DFT results

ZnHgMg2S4 (Cm), +3% biaxial strain in the (010) plane | HSE | calculated band gap E_g: 2.15 eV
Ga2B3N5 (Cm), +0.75% biaxial strain in the (010) plane | HSE | V/N: 7.9 Å^3/atom
PbAlBa6Sb (P-6) | PET-OMat-S (machine-learned potential) | V/N: 44.9 Å^3/atom
Cr3Co4Si (I4/mmm) | GGA-PBEsol | mass density: 7.961 g cm⁻³ | average distance from each atom to its closest neighbor: 2.419 Å | cell length a: 3.967 Å | c lattice constant: 11.13 Å | average distance from the Cr site to its 8 nearest neighbors: 2.424 Å
FeBaSbO6 (P312) | AM05 | largest atomic spin magnetic moment: 2.244 μ_B
Ga3Mn2 (P-3m1), -2.4% biaxial strain in the (0001) plane | PBEsol+DMFT | largest screened d-shell local moment in the paramagnetic phase: 1.658 μ_B | largest instantaneous d-shell magnetic moment: 2.477 μ_B | m*/m_band: 3.578
PbRuBa2S6 (P4/mmm) | WC | density of electronic states g(E) within roughly 0.2 eV on either side of the Fermi level: 0.617 states/eV per atom | spin polarization P close to the Fermi level: -40.97 % | largest atomic spin magnetic moment: 1.772 μ_B
La4Bi3Te (P2/c), +1% biaxial strain in the (100) plane | HSE | calculated band gap E_g: 0.00 eV